Computed values

LDA gives hexagonal AgCN (space group P6mm, no. 183) a conduction-band effective mass of 0.43 m_e.

HSE06 predicts that tetragonal Ag₂CdSiTe₄ (space group I-4, no. 82) has an enthalpy of formation of -0.29 eV atom⁻¹.

rev-vdW-DF2 predicts that monoclinic Sn₃GeS₄Se₄ (space group P2/m, no. 10) has an average volume per atom of 23.9 Å3/atom.

PET-OMat-S (machine-learned potential) gives TaNbZn4Tl2 (space group P4/mmm) (-0.5% biaxial strain in the (110) plane) a strain-induced change in total energy of 0.520 meV/atom and a mean biaxial stress (tension positive) of -0.969 GPa.